Relaxed structures from a DFT study of these cases:
- tetrakis(dimethylamido)hafnium adsorbed on a full inhibitor layer of (dimethylamino)trimethylsilane (bound by SiMe3(NMe2) → SiC5H14N* + ½ H2; 2.2 per nm²) on bare Ru(10-10)
- the reaction Hf(NMe2)4 → C8H23HfN4* + H* (by C-H scission; Hf(NMe2)4 = tetrakis(dimethylamido)hafnium) at a full inhibitor layer of (dimethylamino)trimethylsilane (bound by SiMe3(NMe2) → SiC5H14N* + ½ H2; 2.2 per nm²) on bare Ru(10-10)
- the reaction Hf(NMe2)4 → Hf(NMe2)3* + NMe2* (Hf(NMe2)4 = tetrakis(dimethylamido)hafnium) at a full inhibitor layer of (dimethylamino)trimethylsilane (bound by SiMe3(NMe2) → SiC5H14N* + ½ H2; 2.2 per nm²) on bare Ru(10-10)
- the reaction [C5H14NSi]* + Hf(NMe2)4 → NMe2* + [C5H14NSi]Hf(NMe2)3* (Hf(NMe2)4 = tetrakis(dimethylamido)hafnium) at a full inhibitor layer of (dimethylamino)trimethylsilane (bound by SiMe3(NMe2) → SiC5H14N* + ½ H2; 2.2 per nm²) on bare Ru(10-10)
- tetrakis(dimethylamido)hafnium adsorbed on a full inhibitor layer of (dimethylamino)trimethylsilane (bound by SiMe3(NMe2) → SiC5H14N* + ½ H2; 2.2 per nm²), less one molecule per cell, on bare Ru(10-10)
- the reaction Hf(NMe2)4 → C8H23HfN4* + H* (by C-H scission; Hf(NMe2)4 = tetrakis(dimethylamido)hafnium) at a full inhibitor layer of (dimethylamino)trimethylsilane (bound by SiMe3(NMe2) → SiC5H14N* + ½ H2; 2.2 per nm²), less one molecule per cell, on bare Ru(10-10)

They can include metastable forms and reference structures, such as a clean host or a free molecule. Learned potentials proposed many of the starting structures, and made any amorphous part.

A slab (C18H52HfN6Ru64Si2, net moment 0.3 μB), relaxed in r2SCAN+rVV10 with the first 32 atoms held:
143
Lattice="10.788 0 0 -5.394 8.5036 0 0 0 30" pbc="T T F"
Ru 0 1.063 6
Ru 2.697 1.063 6
Ru 5.394 1.063 6
Ru 8.091 1.063 6
Ru -2.697 5.315 6
Ru 0 5.315 6
Ru 2.697 5.315 6
Ru 5.394 5.315 6
Ru -1.349 3.189 6.779
Ru 1.349 3.189 6.779
Ru 4.046 3.189 6.779
Ru 6.743 3.189 6.779
Ru -4.045 7.441 6.779
Ru -1.348 7.441 6.779
Ru 1.349 7.441 6.779
Ru 4.046 7.441 6.779
Ru 1.349 1.063 8.336
Ru 4.045 1.063 8.336
Ru 6.743 1.063 8.336
Ru 9.44 1.063 8.336
Ru -1.349 5.315 8.336
Ru 1.349 5.315 8.336
Ru 4.046 5.315 8.336
Ru 6.743 5.315 8.336
Ru 0 3.189 9.114
Ru 2.697 3.189 9.114
Ru 5.394 3.189 9.114
Ru 8.091 3.189 9.114
Ru -2.697 7.441 9.114
Ru 0 7.441 9.114
Ru 2.697 7.441 9.114
Ru 5.394 7.441 9.114
Ru -0.004 1.061 10.691
Ru 2.703 1.055 10.698
Ru 5.394 1.075 10.705
Ru 8.088 1.061 10.699
Ru -2.703 5.32 10.701
Ru 0 5.325 10.708
Ru 2.688 5.315 10.705
Ru 5.394 5.308 10.719
Ru -4.061 7.427 11.448
Ru -1.363 3.183 11.46
Ru 1.35 3.177 11.462
Ru 4.052 3.218 11.486
Ru 6.747 3.188 11.474
Ru -1.363 7.44 11.478
Ru 1.347 7.446 11.47
Ru 4.044 7.416 11.474
Ru 1.367 1.034 12.99
Ru 4.048 1.088 12.979
Ru 6.746 1.053 12.995
Ru 9.437 1.056 12.98
Ru -1.361 5.3 13
Ru 1.309 5.323 12.968
Ru 6.749 5.298 13.016
Ru 4.005 5.316 13.124
Ru 0.02 3.174 13.645
Ru 2.655 3.138 13.676
Ru 8.125 3.15 13.741
Ru -0.037 7.48 13.696
Ru 2.745 7.475 13.74
Ru 5.432 7.483 13.674
Ru 5.419 3.214 13.786
Ru -2.654 7.456 13.773
N 3.394 6.063 15.158
H 1.502 5.129 15.373
H 5.378 6.835 15.573
C -1.566 7.605 15.643
H -0.611 8.216 15.575
H 4.702 1.882 15.938
C 5.351 2.761 15.863
H -0.298 2.889 15.919
H -1.333 4.852 15.91
H 7.507 0.049 15.959
H 9.618 1.346 16.013
H 1.716 1.613 15.992
N 8.39 3.077 16.007
H -3.069 5.072 16.043
C 2.366 5.425 15.978
H -1.263 6.608 15.968
C 4.45 6.459 16.067
C -1.165 2.373 16.376
H 4.835 3.59 16.366
C -2.23 4.477 16.409
H 2.763 4.524 16.47
H 4.805 5.587 16.649
Si 6.907 2.335 16.725
H 2.009 6.125 16.753
H 4.105 7.238 16.772
C 7.27 0.519 16.924
C 2.207 1.535 16.971
H 2.945 2.336 17.025
Si -2.384 8.365 17.092
H 6.38 0.036 17.329
H -3.976 6.303 17.339
H -1.005 2.398 17.469
H -2.11 4.578 17.502
H 8.104 0.351 17.613
H 1.454 1.7 17.748
H -0.237 6.666 17.871
C -3.802 7.236 17.871
H -4.696 7.879 17.867
N -1.244 8.419 18.441
C 6.812 3.02 18.5
H 6.471 4.063 18.495
H 3.214 5.691 18.549
H 3.448 3.952 18.712
C -0.554 7.189 18.774
H -3.339 7.074 18.863
H 6.062 2.439 19.046
H 7.755 2.967 19.057
C 3.267 4.874 19.279
H 3.352 1.609 19.379
H -0.814 1.752 19.449
H -1.176 6.491 19.368
H 0.342 7.403 19.37
C 3.801 0.648 19.634
H 7.764 0.558 19.85
H 2.276 4.804 19.753
Hf 5.463 6.697 19.862
H 0.669 0.944 19.971
H 4.698 0.844 20.24
C -0.399 1.066 20.198
N 4.307 8.289 20.189
H 3.094 0.102 20.292
N 4.307 5.123 20.262
H 2.433 7.424 20.529
C 2.907 8.406 20.546
H 7.474 4.862 20.552
H 4.634 3.126 20.861
H -0.469 1.552 21.182
C 4.368 4.103 21.284
C -3.132 5.526 21.407
H -2.078 5.835 21.366
N -4.027 6.671 21.385
H 8.189 0.32 21.556
H 3.395 3.993 21.783
H 5.109 4.365 22.04
H 7.515 4.926 22.317
C -3.825 7.55 22.513
H -2.801 7.95 22.532
H -4.519 8.39 22.471
H -3.989 7.019 23.461

A slab (C10H28N2Ru64Si2, net moment 0.1 μB), relaxed in r2SCAN+rVV10 with the first 32 atoms held:
106
Lattice="10.788 0 0 -5.394 8.5036 0 0 0 27.5" pbc="T T F"
Ru 0 1.063 6
Ru 2.697 1.063 6
Ru 5.394 1.063 6
Ru 8.091 1.063 6
Ru -2.697 5.315 6
Ru 0 5.315 6
Ru 2.697 5.315 6
Ru 5.394 5.315 6
Ru -1.349 3.189 6.779
Ru 1.349 3.189 6.779
Ru 4.046 3.189 6.779
Ru 6.743 3.189 6.779
Ru -4.045 7.441 6.779
Ru -1.348 7.441 6.779
Ru 1.349 7.441 6.779
Ru 4.046 7.441 6.779
Ru 1.349 1.063 8.336
Ru 4.045 1.063 8.336
Ru 6.743 1.063 8.336
Ru 9.44 1.063 8.336
Ru -1.349 5.315 8.336
Ru 1.349 5.315 8.336
Ru 4.046 5.315 8.336
Ru 6.743 5.315 8.336
Ru 0 3.189 9.114
Ru 2.697 3.189 9.114
Ru 5.394 3.189 9.114
Ru 8.091 3.189 9.114
Ru -2.697 7.441 9.114
Ru 0 7.441 9.114
Ru 2.697 7.441 9.114
Ru 5.394 7.441 9.114
Ru -0.001 1.065 10.699
Ru 2.699 1.055 10.701
Ru 5.395 1.07 10.703
Ru 8.086 1.068 10.706
Ru -2.697 5.318 10.699
Ru -0.004 5.321 10.709
Ru 2.688 5.317 10.705
Ru 5.394 5.305 10.7
Ru -4.066 7.43 11.429
Ru -1.354 3.183 11.474
Ru 1.348 3.185 11.486
Ru 4.042 3.195 11.454
Ru 6.753 3.196 11.461
Ru -1.362 7.44 11.485
Ru 1.346 7.444 11.478
Ru 4.046 7.431 11.475
Ru 1.355 1.024 12.996
Ru 4.053 1.097 12.979
Ru 6.739 1.082 12.997
Ru 9.452 1.052 12.998
Ru -1.355 5.3 13.002
Ru 1.344 5.332 13.014
Ru 4.05 5.293 13.009
Ru 6.764 5.313 13.009
Ru 0.024 3.183 13.675
Ru 2.679 3.186 13.688
Ru 2.723 7.44 13.699
Ru 5.384 7.427 13.692
Ru -0.035 7.462 13.706
Ru 8.116 3.149 13.76
Ru 5.399 3.231 13.78
Ru -2.656 7.462 13.759
H 4.595 0.015 15.608
C -1.618 7.764 15.607
H 7.234 0.022 15.783
H 1.713 1.802 15.837
C 5.325 2.902 15.854
H -1.536 4.963 15.924
H 9.602 1.415 16.039
H -0.37 2.999 15.976
N 8.307 3.098 15.984
H -1.184 6.822 15.966
H 4.536 2.173 16.059
H 7.498 5.048 16.102
H 4.992 3.866 16.267
H 6.05 7.058 16.328
C -1.23 2.443 16.396
C -2.398 4.508 16.415
Si 6.835 2.315 16.729
C 7.107 0.473 16.778
C 2.082 1.631 16.857
Si -2.705 8.373 17.019
H 2.845 2.381 17.072
H 6.23 0.013 17.243
C -4.23 7.299 17.273
H 7.979 0.219 17.386
H 1.247 1.8 17.541
H -1.11 2.469 17.489
H -2.273 4.577 17.503
H -3.995 6.354 17.767
H -4.944 7.829 17.912
H -0.681 6.562 17.976
C 6.773 2.85 18.531
N -1.697 8.342 18.454
H 6.499 3.9 18.65
C -1.054 7.102 18.847
H 5.995 2.252 19.016
H 7.706 2.674 19.072
H 2.886 1.567 19.335
H -1.728 6.428 19.404
H -0.196 7.31 19.498
C 3.288 0.596 19.624
H 2.525 0.075 20.227
H 4.149 0.772 20.279

A slab (C13H38HfN5Ru64Si, net moment 0.4 μB), relaxed in r2SCAN+rVV10 with the first 32 atoms held:
122
Lattice="10.788 0 0 -5.394 8.5036 0 0 0 30" pbc="T T F"
Ru 0 1.063 6
Ru 2.697 1.063 6
Ru 5.394 1.063 6
Ru 8.091 1.063 6
Ru -2.697 5.315 6
Ru 0 5.315 6
Ru 2.697 5.315 6
Ru 5.394 5.315 6
Ru -1.349 3.189 6.779
Ru 1.349 3.189 6.779
Ru 4.046 3.189 6.779
Ru 6.743 3.189 6.779
Ru -4.045 7.441 6.779
Ru -1.348 7.441 6.779
Ru 1.349 7.441 6.779
Ru 4.046 7.441 6.779
Ru 1.349 1.063 8.336
Ru 4.045 1.063 8.336
Ru 6.743 1.063 8.336
Ru 9.44 1.063 8.336
Ru -1.349 5.315 8.336
Ru 1.349 5.315 8.336
Ru 4.046 5.315 8.336
Ru 6.743 5.315 8.336
Ru 0 3.189 9.114
Ru 2.697 3.189 9.114
Ru 5.394 3.189 9.114
Ru 8.091 3.189 9.114
Ru -2.697 7.441 9.114
Ru 0 7.441 9.114
Ru 2.697 7.441 9.114
Ru 5.394 7.441 9.114
Ru -0.001 1.062 10.703
Ru 2.7 1.074 10.701
Ru 5.395 1.069 10.703
Ru 8.091 1.06 10.703
Ru -2.701 5.313 10.703
Ru 0.001 5.315 10.704
Ru 2.701 5.301 10.704
Ru 5.394 5.312 10.708
Ru -1.352 3.192 11.485
Ru 1.346 3.191 11.467
Ru 4.058 3.192 11.458
Ru 6.738 3.189 11.481
Ru -4.042 7.445 11.47
Ru -1.351 7.445 11.461
Ru 1.353 7.437 11.471
Ru 4.044 7.438 11.471
Ru 1.356 1.077 12.999
Ru 4.041 1.09 12.999
Ru 6.736 1.06 13.001
Ru 9.434 1.058 12.997
Ru -1.354 5.325 13.005
Ru 1.355 5.307 13.008
Ru 4.041 5.293 13.017
Ru 6.74 5.314 13.012
Ru -0.013 3.2 13.692
Ru 8.098 3.178 13.682
Ru -2.694 7.438 13.676
Ru 0.002 7.435 13.681
Ru 2.686 7.43 13.695
Ru 5.402 7.457 13.694
Ru 2.686 3.165 13.775
Ru 5.405 3.178 13.779
H 5.265 8.441 15.489
H 4.658 0.256 15.772
C 2.553 3.215 15.871
H 2.837 7.961 15.937
H 7.609 2.973 16.044
N 5.512 3.203 16.031
H -1.006 3.253 16.001
H 6.487 5.077 15.98
H 6.699 1.453 16.116
H 2.468 4.276 16.144
H 1.639 2.721 16.228
H 0.157 4.589 16.16
H 4.736 5.164 16.18
C 6.72 2.482 16.471
C 5.629 4.61 16.475
C 5.425 8.322 16.605
H 3.175 0.135 16.706
C 4.163 0.608 16.686
Si 3.994 2.469 16.731
C -0.658 4.057 16.675
H 0.882 0.486 16.812
H -1.488 4.777 16.765
H 5.739 7.29 16.809
C 3.112 7.892 17.024
H 3.307 6.828 17.225
N 9.638 0.22 17.317
H 4.726 0.248 17.553
H 6.832 2.504 17.566
H 5.764 4.662 17.564
H 2.234 8.204 17.594
N -0.239 3.511 17.945
H 1.383 4.845 18.198
C 3.918 2.897 18.564
Hf -0.7 1.673 18.689
C 0.482 4.499 18.726
H 3.844 3.969 18.763
H -0.14 5.385 18.928
H -3.92 7.868 18.876
H 3.003 2.434 18.953
H 4.758 2.493 19.136
H -2.551 4.127 19.52
H 0.801 4.086 19.687
H 2.705 0.188 19.842
N 8.452 2.069 19.817
C -3.747 8.387 19.821
H 6.728 3.291 19.931
N 0.758 1.017 19.966
C 7.81 3.326 20.127
H 8.427 0.03 20.342
H 6.833 0.8 20.329
C 7.895 0.963 20.57
H -3.888 7.657 20.633
C 0.961 1.679 21.24
H 7.932 3.595 21.187
H 1.968 2.116 21.322
H 0.235 2.487 21.379
H 7.968 1.125 21.656
H 0.837 0.981 22.081

A slab (C13H38HfN5Ru64Si, net moment 0.4 μB), relaxed in r2SCAN+rVV10 with the first 32 atoms held:
122
Lattice="10.788 0 0 -5.394 8.5036 0 0 0 30" pbc="T T F"
Ru 0 1.063 6
Ru 2.697 1.063 6
Ru 5.394 1.063 6
Ru 8.091 1.063 6
Ru -2.697 5.315 6
Ru 0 5.315 6
Ru 2.697 5.315 6
Ru 5.394 5.315 6
Ru -1.349 3.189 6.779
Ru 1.349 3.189 6.779
Ru 4.046 3.189 6.779
Ru 6.743 3.189 6.779
Ru -4.045 7.441 6.779
Ru -1.348 7.441 6.779
Ru 1.349 7.441 6.779
Ru 4.046 7.441 6.779
Ru 1.349 1.063 8.336
Ru 4.045 1.063 8.336
Ru 6.743 1.063 8.336
Ru 9.44 1.063 8.336
Ru -1.349 5.315 8.336
Ru 1.349 5.315 8.336
Ru 4.046 5.315 8.336
Ru 6.743 5.315 8.336
Ru 0 3.189 9.114
Ru 2.697 3.189 9.114
Ru 5.394 3.189 9.114
Ru 8.091 3.189 9.114
Ru -2.697 7.441 9.114
Ru 0 7.441 9.114
Ru 2.697 7.441 9.114
Ru 5.394 7.441 9.114
Ru -0.001 1.063 10.702
Ru 2.699 1.073 10.701
Ru 5.396 1.068 10.702
Ru 8.092 1.06 10.702
Ru -2.7 5.313 10.703
Ru 0.001 5.315 10.703
Ru 2.701 5.301 10.702
Ru 5.394 5.311 10.706
Ru -1.35 3.192 11.486
Ru 1.345 3.19 11.467
Ru 4.059 3.191 11.457
Ru 6.738 3.19 11.48
Ru -4.043 7.446 11.47
Ru -1.352 7.446 11.46
Ru 1.355 7.437 11.47
Ru 4.043 7.438 11.47
Ru 1.356 1.078 13
Ru 4.04 1.091 13
Ru 6.737 1.059 13.002
Ru 9.434 1.058 12.998
Ru -1.352 5.327 13.005
Ru 1.356 5.307 13.008
Ru 4.042 5.293 13.014
Ru 6.739 5.315 13.01
Ru -0.013 3.2 13.695
Ru 8.098 3.179 13.681
Ru -2.694 7.439 13.677
Ru 0.002 7.436 13.682
Ru 2.686 7.428 13.694
Ru 5.403 7.459 13.696
Ru 2.689 3.179 13.776
Ru 5.407 3.177 13.777
H 5.271 8.436 15.514
H 4.689 0.237 15.764
C 2.564 3.158 15.872
H 2.844 7.963 15.944
H 7.628 3.001 16.039
H -0.945 3.232 15.981
N 5.526 3.199 16.028
H 6.478 5.084 15.972
H 6.741 1.466 16.11
H 1.662 2.637 16.221
H 2.453 4.212 16.162
H 0.2 4.579 16.187
H 4.727 5.151 16.181
C 6.745 2.495 16.465
C 5.628 4.608 16.472
C 5.433 8.299 16.626
C 4.22 0.587 16.692
Si 4.02 2.444 16.733
C -0.62 4.029 16.676
H 3.242 0.099 16.75
H 0.89 0.459 16.845
H -1.459 4.739 16.758
H 5.746 7.263 16.811
C 3.116 7.868 17.029
H 3.305 6.799 17.206
N 9.644 0.183 17.344
H 4.819 0.242 17.54
H 6.86 2.517 17.559
H 5.769 4.662 17.56
H 2.237 8.171 17.602
N -0.219 3.468 17.945
H 1.409 4.79 18.217
C 3.938 2.885 18.562
Hf -0.71 1.644 18.708
H 3.859 3.959 18.746
C 0.507 4.44 18.74
H -3.866 7.905 18.908
H 3.025 2.424 18.958
H -0.111 5.325 18.959
H 4.782 2.495 19.137
H -2.494 4.135 19.549
H 0.827 4.01 19.694
N 8.422 2.064 19.799
H 2.704 0.248 19.924
H 6.741 3.347 19.882
C -3.735 8.409 19.869
N 0.725 1.001 20.018
C 7.816 3.336 20.119
H 6.735 0.841 20.19
H 8.297 0.015 20.264
C 7.788 0.959 20.492
H -3.869 7.656 20.66
H 7.907 3.573 21.19
C 0.876 1.641 21.31
H 1.871 2.098 21.428
H 0.128 2.427 21.447
H 7.807 1.088 21.584
H 0.75 0.921 22.133

A slab (C13H38HfN5Ru64Si, net moment 0.2 μB), relaxed in r2SCAN+rVV10 with the first 32 atoms held:
122
Lattice="10.788 0 0 -5.394 8.5036 0 0 0 30" pbc="T T F"
Ru 0 1.063 6
Ru 2.697 1.063 6
Ru 5.394 1.063 6
Ru 8.091 1.063 6
Ru -2.697 5.315 6
Ru 0 5.315 6
Ru 2.697 5.315 6
Ru 5.394 5.315 6
Ru -1.349 3.189 6.779
Ru 1.349 3.189 6.779
Ru 4.046 3.189 6.779
Ru 6.743 3.189 6.779
Ru -4.045 7.441 6.779
Ru -1.348 7.441 6.779
Ru 1.349 7.441 6.779
Ru 4.046 7.441 6.779
Ru 1.349 1.063 8.336
Ru 4.045 1.063 8.336
Ru 6.743 1.063 8.336
Ru 9.44 1.063 8.336
Ru -1.349 5.315 8.336
Ru 1.349 5.315 8.336
Ru 4.046 5.315 8.336
Ru 6.743 5.315 8.336
Ru 0 3.189 9.114
Ru 2.697 3.189 9.114
Ru 5.394 3.189 9.114
Ru 8.091 3.189 9.114
Ru -2.697 7.441 9.114
Ru 0 7.441 9.114
Ru 2.697 7.441 9.114
Ru 5.394 7.441 9.114
Ru 0 1.051 10.701
Ru 2.698 1.073 10.706
Ru 5.398 1.071 10.705
Ru 8.095 1.057 10.7
Ru -2.7 5.315 10.704
Ru -0.002 5.312 10.699
Ru 2.7 5.302 10.705
Ru 5.392 5.323 10.703
Ru -1.344 3.185 11.481
Ru 1.344 3.182 11.47
Ru 4.06 3.2 11.468
Ru 6.738 3.195 11.48
Ru -4.041 7.441 11.454
Ru -1.351 7.443 11.462
Ru 1.343 7.431 11.467
Ru 4.033 7.433 11.46
Ru 1.354 1.051 13.002
Ru 4.039 1.081 12.988
Ru 6.738 1.053 12.983
Ru 9.439 1.061 12.99
Ru -1.35 5.324 13.001
Ru 1.344 5.296 12.998
Ru 4.074 5.316 13.02
Ru 6.73 5.343 13.017
Ru -0.001 3.198 13.696
Ru 8.096 3.195 13.661
Ru -2.691 7.449 13.678
Ru -0.003 7.448 13.678
Ru 2.648 7.385 13.714
Ru 2.71 3.211 13.769
Ru 5.427 3.152 13.767
Ru 5.418 7.446 13.866
H 3.968 8.467 14.431
H 4.967 0.005 15.696
H -0.928 2.79 15.804
C 2.688 2.912 15.845
H 2.754 7.397 15.786
H 6.829 1.137 15.949
H 7.743 2.649 15.979
N 5.651 2.903 16.009
H 0.247 4.13 16.037
C 5.603 7.741 16.004
H 0.995 0.008 16.118
H 1.796 2.346 16.144
H 6.671 4.746 16.071
H 2.555 3.935 16.23
H 4.927 4.859 16.301
H 6.031 6.77 16.29
C 6.854 2.137 16.379
H -2.045 8.308 16.376
C 4.319 0.286 16.54
C -0.552 3.541 16.528
C 5.808 4.27 16.548
Si 4.135 2.146 16.67
H -1.376 4.25 16.707
C 3.316 7.282 16.769
N 4.474 8.104 16.823
H 3.525 6.208 16.851
H 6.975 2.079 17.47
H 2.596 7.571 17.54
H -0.64 8.373 17.454
H 5.958 4.252 17.636
N -0.097 2.884 17.726
H -3.505 7.209 18.146
H 1.41 4.304 18.171
Hf -0.361 0.934 18.273
C 4.059 2.502 18.515
C 0.534 3.824 18.632
H 3.916 3.56 18.744
H 3.184 1.962 18.897
H -0.163 4.623 18.93
H 4.934 2.143 19.064
C -3.36 7.585 19.163
H -2.299 7.863 19.265
N 1.159 0.201 19.436
H 8.422 3.139 19.418
H 0.878 3.322 19.542
N 8.875 1.102 19.568
H 7.061 2.123 19.931
H -3.542 6.751 19.86
C 8.149 2.267 20.015
H 3.706 7.554 19.989
H 2.051 8.158 20.163
C 3.111 8.417 20.311
C 1.344 0.683 20.791
H 2.36 1.077 20.953
H 0.635 1.482 21.023
H 8.356 2.497 21.073
H 8.665 0.039 21.393
H -4.208 8.384 21.528

A slab (C13H38HfN5Ru64Si, net moment 0.4 μB), relaxed in r2SCAN+rVV10 with the first 32 atoms held:
122
Lattice="10.788 0 0 -5.394 8.5036 0 0 0 30" pbc="T T F"
Ru 0 1.063 6
Ru 2.697 1.063 6
Ru 5.394 1.063 6
Ru 8.091 1.063 6
Ru -2.697 5.315 6
Ru 0 5.315 6
Ru 2.697 5.315 6
Ru 5.394 5.315 6
Ru -1.349 3.189 6.779
Ru 1.349 3.189 6.779
Ru 4.046 3.189 6.779
Ru 6.743 3.189 6.779
Ru -4.045 7.441 6.779
Ru -1.348 7.441 6.779
Ru 1.349 7.441 6.779
Ru 4.046 7.441 6.779
Ru 1.349 1.063 8.336
Ru 4.045 1.063 8.336
Ru 6.743 1.063 8.336
Ru 9.44 1.063 8.336
Ru -1.349 5.315 8.336
Ru 1.349 5.315 8.336
Ru 4.046 5.315 8.336
Ru 6.743 5.315 8.336
Ru 0 3.189 9.114
Ru 2.697 3.189 9.114
Ru 5.394 3.189 9.114
Ru 8.091 3.189 9.114
Ru -2.697 7.441 9.114
Ru 0 7.441 9.114
Ru 2.697 7.441 9.114
Ru 5.394 7.441 9.114
Ru -0.001 1.059 10.699
Ru 2.695 1.07 10.703
Ru 5.402 1.068 10.702
Ru 8.098 1.058 10.712
Ru -2.7 5.313 10.704
Ru 0.003 5.311 10.701
Ru 2.702 5.308 10.702
Ru 5.393 5.314 10.705
Ru 1.358 3.191 11.45
Ru 4.06 3.191 11.45
Ru -1.347 3.192 11.488
Ru 6.729 3.196 11.468
Ru -4.049 7.444 11.464
Ru -1.347 7.447 11.47
Ru 1.347 7.44 11.47
Ru 4.051 7.438 11.495
Ru 1.366 1.08 12.993
Ru 4.052 1.1 13.001
Ru 6.729 1.074 12.995
Ru 9.438 1.059 13
Ru -1.35 5.323 13.007
Ru 1.346 5.305 12.996
Ru 4.049 5.283 13
Ru 6.744 5.316 12.992
Ru -0.013 3.205 13.7
Ru 8.112 3.207 13.702
Ru -0.016 7.431 13.675
Ru 2.663 7.428 13.687
Ru -2.668 7.456 13.668
Ru 2.677 3.156 13.759
Ru 5.396 3.182 13.784
Ru 5.385 7.435 13.786
H -1.341 2.3 14.62
H 2.457 8.202 15.472
H 5.71 7.097 15.602
C 5.319 8.227 15.672
C 2.445 3.422 15.833
H 3.858 0.294 15.899
H 3.27 6.623 15.948
H 0.78 0.355 15.951
N 5.464 3.103 16.046
H 6.753 4.783 16.001
H 6.293 1.162 16.081
H 7.484 2.472 16.12
H 2.355 4.492 16.054
H 1.517 2.944 16.19
H 5.055 5.155 16.324
C 3.064 7.656 16.271
H -0.979 3.723 16.417
C 6.501 2.149 16.492
C 5.857 4.443 16.53
N 4.263 8.39 16.553
Si 3.838 2.645 16.752
C 3.727 0.788 16.869
H 2.39 7.635 17.129
H 2.731 0.533 17.25
C -0.799 4.064 17.44
H 0.09 4.711 17.419
H 4.461 0.377 17.568
H 6.545 2.099 17.589
H 6.06 4.42 17.609
H -1.655 4.686 17.744
H 5.775 6.757 18.13
Hf 10.08 0.93 18.316
N -0.621 2.945 18.34
H -3.277 6.939 18.39
C 3.835 3.289 18.526
H 3.844 4.381 18.571
C -4.265 7.118 18.841
H 2.901 2.954 18.984
N 0.925 0.021 19.143
H 4.658 2.911 19.141
N 8.478 0.469 19.475
H 3.676 6.95 19.456
H 1.934 7.201 19.633
H 2.926 0.381 19.725
H 7.64 2.37 19.749
C -0.359 3.382 19.701
H 6.452 6.492 19.745
H 6.473 1.038 19.819
H 0.594 3.924 19.787
C 2.922 7.6 19.913
C 1.899 0.483 20.107
C 7.499 1.34 20.083
H -1.158 4.04 20.073
H 1.744 1.535 20.352
H -0.313 2.525 20.392
H 3.021 7.5 21.004
H -3.553 8.411 21.043
H 7.564 1.325 21.182

A slab (C5H14NRu64Si, net moment 0.1 μB), relaxed in r2SCAN+rVV10 with the first 32 atoms held:
85
Lattice="10.788 0 0 -5.394 8.5036 0 0 0 27.5" pbc="T T F"
Ru 0 1.063 6
Ru 2.697 1.063 6
Ru 5.394 1.063 6
Ru 8.091 1.063 6
Ru -2.697 5.315 6
Ru 0 5.315 6
Ru 2.697 5.315 6
Ru 5.394 5.315 6
Ru -1.349 3.189 6.779
Ru 1.349 3.189 6.779
Ru 4.046 3.189 6.779
Ru 6.743 3.189 6.779
Ru -4.045 7.441 6.779
Ru -1.348 7.441 6.779
Ru 1.349 7.441 6.779
Ru 4.046 7.441 6.779
Ru 1.349 1.063 8.336
Ru 4.045 1.063 8.336
Ru 6.743 1.063 8.336
Ru 9.44 1.063 8.336
Ru -1.349 5.315 8.336
Ru 1.349 5.315 8.336
Ru 4.046 5.315 8.336
Ru 6.743 5.315 8.336
Ru 0 3.189 9.114
Ru 2.697 3.189 9.114
Ru 5.394 3.189 9.114
Ru 8.091 3.189 9.114
Ru -2.697 7.441 9.114
Ru 0 7.441 9.114
Ru 2.697 7.441 9.114
Ru 5.394 7.441 9.114
Ru 0 1.064 10.7
Ru 2.701 1.071 10.699
Ru 5.396 1.067 10.701
Ru 8.091 1.062 10.703
Ru -2.698 5.312 10.703
Ru 0.001 5.311 10.704
Ru 2.7 5.303 10.699
Ru 5.395 5.31 10.704
Ru -1.351 3.19 11.493
Ru 1.351 3.19 11.468
Ru 4.059 3.19 11.451
Ru 6.738 3.189 11.477
Ru -4.042 7.446 11.463
Ru -1.349 7.445 11.46
Ru 1.348 7.44 11.462
Ru 4.046 7.439 11.459
Ru 1.344 1.072 13.005
Ru 4.043 1.096 12.999
Ru 6.736 1.066 13.006
Ru 9.44 1.053 13.011
Ru -1.352 5.325 13.013
Ru 1.353 5.314 13.005
Ru 4.036 5.297 13.007
Ru 6.742 5.313 13.008
Ru -0.011 3.195 13.695
Ru 8.106 3.181 13.696
Ru -2.703 7.445 13.681
Ru 0.009 7.435 13.684
Ru 2.698 7.436 13.68
Ru 5.392 7.437 13.682
Ru 2.677 3.157 13.762
Ru 5.4 3.19 13.78
H 4.345 0.377 15.769
C 2.441 3.379 15.837
H 6.487 5.156 15.944
N 5.446 3.314 16.01
H 7.543 3.012 16.086
H 2.333 4.444 16.072
H 4.736 5.312 16.129
H 6.575 1.524 16.173
H 1.534 2.867 16.193
C 5.608 4.729 16.433
C 6.622 2.562 16.496
C 3.971 0.786 16.715
Si 3.89 2.648 16.719
H 2.961 0.39 16.856
H 4.597 0.412 17.529
H 5.737 4.788 17.52
H 6.7 2.613 17.591
C 3.855 3.165 18.528
H 3.702 4.237 18.658
H 3.009 2.657 19
H 4.753 2.873 19.079
